DFT results

Zr3Nb3Pt2 (R32) by r2SCAN (remark: doubtful) -> enthalpy of mixing ΔH$_{mix}$ from the Pm-3n end members Nb$_3$Pt and Zr$_3$Pt -14.19 meV/atom
ZrNb$_2$Pt (Ama2) by r2SCAN-L (remark: doubtful) -> enthalpy of mixing ΔH$_{mix}$ from the Pm-3n end members Nb$_3$Pt and Zr$_3$Pt -11.03 meV/atom